DFT results

[vdW-DF2] monoclinic Pt3PdGeSi3 [Pm, #6], under biaxial strain of +1.5% in the (100) plane: volume = 18 Å3/atom